AgCuCdSiS4 (space group I-4) was studied in DFT (PBEsol), where its formation energy equals -0.51 eV/atom.

RbIrS₂ (space group R3m, rhombohedral) was studied in r2SCAN meta-GGA, where its formation energy equals -0.84 eV/atom.

W3Ru (space group Immm) was studied in DFT-LDA (remark: doubtful: it includes the strain energy of another functional's geometry), where its formation energy equals 0.17 eV/atom.

Within DFT (PBEsol), Zr₂Ti₃Ir (space group R-3m, rhombohedral) is found to have a volume of 17.8 Å³/atom.

Hf₂PdSb₃ (space group P-4m2, tetragonal) was studied in DFT (PBEsol), where its lowest optical phonon at the zone centre (negative if imaginary) equals 55.74 cm⁻¹.

Within AM05, B20 PtAl (space group P2₁3, cubic) is found to have a density of states within about 0.2 eV of the Fermi level of 0.201 states/eV per atom.

yttrium diboride (YB₂) (space group I4/mmm, tetragonal) (cell parameters taken from YC₂) was studied in PET-OMAD-S (machine-learned potential) (remark: without LO-TO splitting), where its highest zone-center phonon frequency equals 1212 cm-1.

Within vdW-DF-cx, PtNiSi (space group P4/nmm) is found to have a density of states within about 0.2 eV of the Fermi level of 0.116 states/eV per atom.